* Sc12Co5Sn (space group #71): r2SCAN states at the Fermi level per eV per atom of its element (Sc 3d) 0.53, states at the Fermi level per eV per atom of its element (Co 3d) 0.32, states at the Fermi level per eV per atom of its element (Sn 5s) 0.009, states at the Fermi level per eV per atom of its element (Sn 5p) 0.10
* ordered Hf2Te2.5S0.5 (space group #12): r2SCAN+rVV10 states at the Fermi level per eV per atom of its element (Hf 5d) 0.45, states at the Fermi level per eV per atom of its element (Te 5s) 0.004, states at the Fermi level per eV per atom of its element (Te 5p) 0.16, states at the Fermi level per eV per atom of its element (S 3p) 0.023
* BaLaCu2Si2 (space group #164): r2SCAN states at the Fermi level per eV per atom of its element (Ba 5d) 0.18, states at the Fermi level per eV per atom of its element (La 5d) 0.32, states at the Fermi level per eV per atom of its element (La 4f) 0.061, states at the Fermi level per eV per atom of its element (Cu 3d) 0.12, states at the Fermi level per eV per atom of its element (Si 3p) 0.53
* LaRh3Ge2 (space group #191): r2SCAN states at the Fermi level per eV per atom of its element (La 5d) 0.30, states at the Fermi level per eV per atom of its element (La 4f) 0.030, states at the Fermi level per eV per atom of its element (Rh 4d) 0.20, states at the Fermi level per eV per atom of its element (Ge 4s) 0.033, states at the Fermi level per eV per atom of its element (Ge 4p) 0.18
* Ba4Bi3O11 (space group #38): r2SCAN states at the Fermi level per eV per atom of its element (Ba 5d) 0.008, states at the Fermi level per eV per atom of its element (Bi 6s) 0.21, states at the Fermi level per eV per atom of its element (Bi 6p) 0.045, states at the Fermi level per eV per atom of its element (O 2p) 0.16
* ZrPt5Zn4 (space group #123): r2SCAN states at the Fermi level per eV per atom of its element (Zr 4d) 0.78, states at the Fermi level per eV per atom of its element (Pt 5d) 0.32, states at the Fermi level per eV per atom of its element (Zn 3d) 0.007
* RhIr7 (space group #225): r2SCAN states at the Fermi level per eV per atom of its element (Rh 4d) 0.94, states at the Fermi level per eV per atom of its element (Ir 5d) 0.87
* CrNiPdPt (space group #119): r2SCAN states at the Fermi level per eV per atom of its element (Cr 3d) 0.87, states at the Fermi level per eV per atom of its element (Ni 3d) 1.21, states at the Fermi level per eV per atom of its element (Pd 4d) 0.57, states at the Fermi level per eV per atom of its element (Pt 5d) 0.65